Calculated properties

According to optB88-vdW on rev-vdW-DF2 geometries, an ordered monolayer of the alkyne C14H26 (R-C≡CH → RCC* + ½ H2, R = dodecyl) on bare Co(0001) (5.44 molecules per nm², 2 per cell) (remark: not checked against measurements; uncertain by about 0.2 μB) has an adsorption-induced change in the spin magnetic moment of the ferromagnetic slab of -1.7 μB per molecule.